DFT results

Compound	Space group	Method	Remark	Result
In3O2	R-3m	r²SCAN	-	ρ$_{calc}$ 6.726 g/cc; mean NN distance 2.365 angstrom; lattice constant a 3.338 angstrom; O-site bond length averaged over the 6 nearest neighbours 2.682 angstrom
KLiSO$_{4}$	F$\bar{4}$3m	WC	doubtful: it includes the strain energy of another functional's geometry	ΔH$_{f}$ -1.89 eV atom⁻¹